VZr [Pm-3m], +2.4% uniaxial strain along [001] / r²SCAN / magnetic moment per atom 0.00 μ_B/atom
silicon(IV) oxide [P6₂22, no. 180], under biaxial strain of +1.5% in the (0001) plane / MACE-MPA-0+D3(BJ) (machine-learned potential) / strain energy 2.803 meV atom⁻¹ / average in-plane stress (tensile positive) 2.147 GPa
MgMo [Pm3̄m, no. 221], keeping the TiMg lattice / GGA-PBEsol / density of states within about 0.2 eV of the Fermi energy 1.642 states/eV per atom / mean carrier speed at the Fermi energy 3.582 10⁵ m/s / spin polarization near E_F 24.59 % / stiffness matrix element C11 -31.20 GPa / stiffness matrix element C12 119.2 GPa / stiffness matrix element C44 67.96 GPa
HfN₂Ru [P6̄m2, no. 187], keeping the HfZrN₂ lattice / r²SCAN (remark: doubtful) / mean carrier speed at the Fermi energy 2.548 10⁵ m/s
copper monoxide [Fm3̄m, no. 225], pressurized to 4 GPa / WC / calculated band gap E_g 0.00 eV
ordered InTe₀.₅Se₀.₅ [P4/mmm, no. 123] / PET-MAD-S 1.6 (machine-learned potential) / formation energy -0.16 eV per atom
ordered In₀.₂₅Al₀.₇₅As [P4̄3m, no. 215] / B3LYP / calculated band gap E_g 2.41 eV
TiPb2S6 [P-3m1], +0.75% biaxial strain in the (0001) plane / PBE0 (remark: doubtful: the step to a band edge, which was taken from another method's bands, may not hold here) / calculated E_g (direct) 1.740 eV